First-principles data

Within r²SCAN+SOC, electrons in B6Cs2H24LiY (Fm-3, No. 202) is found to have a (S²σ/τ)_max at T = 300 K of 25 ×10¹⁰ W/(m K² s), a (S²σ/τ)_max at T = 600 K of 40 ×10¹⁰ W/(m K² s) and a (S²σ/τ)_max at T = 900 K of 45 ×10¹⁰ W/(m K² s).